Computed values

a learned potential, on a structure that the potential relaxed and DFT didn't gives Ag2SiAs2 in P-1 a volume by a learned potential, on a structure that it relaxed and DFT didn't of 20.52 Å³ per atom, a formation energy by a learned potential, on a structure that it relaxed and DFT didn't of 0.097 eV per atom and an energy above rivals by a learned potential, on a structure that it relaxed and DFT didn't of 152 meV per atom.

r2SCAN gives ordered Sn0.75Si0.25 in P-1 a formation energy of 0.06 eV/atom.

r²SCAN, quasi-harmonic to first order gives BiNb6Sb in Pm-3 a mean linear thermal expansion at 300 K by r2SCAN of 7.4 10⁻⁶/K, a mean linear thermal expansion from 300 to 1000 K by r2SCAN of 7.7 10⁻⁶/K, a mean Grüneisen parameter at 300 K by r2SCAN of 1.80 and a thermal pressure coefficient at 300 K by r2SCAN of 3.80 MPa/K.

r2SCAN gives Mn3V2C3(10-2) surface in C2/m a surface energy of 1.57 J/m2.

r2SCAN gives In8FeMn3Cu4O20 in Pmm2 a net magnetic moment of 0.00 μB/atom.

r2SCAN predicts that MgHfAl in Cmcm has a volume of 19.8 Å³/atom.

HSE06 predicts that SiSe2 in I-42d has a calculated least direct gap of 3.51 eV.

r²SCAN+rVV10 predicts that PdIn2Se4 in P4/mcc has a volume of 25.8 Å³/atom.

r2SCAN predicts that AlGa4BeCu6Sc6Li5 in P1 has a formation energy of -0.37 eV/atom.

r²SCAN+rVV10 predicts that SnLa2O4 in P31 has a density of 5.67 g/cm³, an energy above competing phases of 197 meV/atom and a cohesive energy of 6.27 eV/atom.

r²SCAN+rVV10 predicts that PtSe2 in R-3m has a density of 8.63 g/cm³ and a cohesive energy of 4.27 eV/atom. When PtSe2 (P-3m1) is measured, the density is 9.53 g/cm³.

r²SCAN+U gives CrAuCuO5 in Pbcm (remark: the magnetic order is undecided) a net magnetic moment of 0.00 μB/atom.

r2SCAN predicts that Nb5Os3K8O24 in I4/mmm has a bulk modulus of 201 GPa.

r2SCAN gives FeZnSr4N4 in C2/m a density of 4.34 g/cm³ and a cohesive energy of 3.96 eV/atom.

r²SCAN+rVV10 gives ZrSiSe4 in Cmc21 a volume of 23.9 Å³/atom.

HSE06 predicts that ordered Rb0.5Li0.5C in P4/nmm has a calculated least direct gap of 5.47 eV.

r²SCAN+rVV10 predicts that Sb3Te7 in P1 has a volume of 35.8 Å³/atom.

r²SCAN+rVV10 gives RhYLa2O6 in P21/c a net magnetic moment of 0.00 μB/atom.

r2SCAN predicts that IrFe4(101) surface in I4/m has a surface energy of 2.64 J/m2.

r2SCAN gives Hg4Pd5Ni in P4/mmm (remark: the magnetic order is undecided) a largest atomic moment of 0.96 μB, a magnetisation of 0.07 T, a size of the spin polarisation at Fermi level of 34 % and a lead of parallel spins over the best other order of 3 meV per magnetic atom.

r2SCAN gives NiAs-type BiMn a self-consistent anisotropy field in r2SCAN of 2.9 T, a self-consistent magnetic hardness κ in r2SCAN of 1.24, a self-consistent bound on the energy product in r2SCAN of 180 kJ/m³ and a magnetisation μ0M in r2SCAN of 0.95 T.

r2SCAN gives Cr16CoBeCd6S32 in R3m a calculated band gap of 1.10 eV.

r2SCAN predicts that MgAl2S4 in Pmn21 has a net magnetic moment of 0.00 μB/atom.

r²SCAN+U predicts that TiAlGaSc15Fe3Cu15O38N in P3 has a density of 4.65 g/cm³ and an energy above competing phases of 60 meV/atom.

r²SCAN+rVV10 gives Si2TeO7 in R-3 (ISPIN = 1) a volume of 13.4 Å³/atom.

HSE06 gives MgRb2Br4 in I4/mmm a calculated least direct gap of 5.29 eV.

r2SCAN gives In2Co2Si3 in P3 (remark: the magnetic order is undecided) a largest atomic moment of 0.81 μB, a magnetisation of 0.04 T, a size of the spin polarisation at Fermi level of 3 % and a lead of parallel spins over the best other order of 0.0 meV per magnetic atom.

r2SCAN predicts that La3MoO6 in C2/m has a density of 6.03 g/cm³, an energy above competing phases of 164 meV/atom and a cohesive energy of 6.58 eV/atom.

r²SCAN+rVV10 gives NbTiRb2Se4 in P3m1 (remark: the magnetic order is undecided) a largest atomic moment of 0.82 μB, a magnetisation of 0.06 T, a size of the spin polarisation at Fermi level of 98 % and a lead of parallel spins over the best other order of 0.0 meV per magnetic atom.

r2SCAN gives VSr3O6 in Cmc21 a largest atomic moment of 0.46 μB, a magnetisation of 0.00 T and a lead of parallel spins over the best other order of -7 meV per magnetic atom.

r2SCAN gives AlHfO2(BO3) in P-1 a density of 6.35 g/cm³, an energy above competing phases of 65 meV/atom and a cohesive energy of 7.00 eV/atom.

r2SCAN gives CrGe4 in C2 a largest atomic moment of 2.69 μB, a magnetisation of 0.00 T, a size of the spin polarisation at Fermi level of 0.00 % and a lead of parallel spins over the best other order of -19.9 meV per magnetic atom.